crystal; space group; system; functional; result
LiInO2; Cmmm; -; GGA-PBEsol; directional harmonic mean hole mass ⟨1/m_h*⟩⁻¹ 0.971 mₑ
SnSi₄Ge₅; Cm, no. 8; uniaxial strain ε = +0.8% along [001]; r²SCAN; calculated direct gap E_g,dir 0.799 eV